Computed values

formula	symmetry	theory	calculated band gap [eV]
BiHgO2I	Pnma, orthorhombic	r2SCAN+rVV10	2.0
Na2CaSb2	P4/mbm, tetragonal	r2SCAN+rVV10	0.1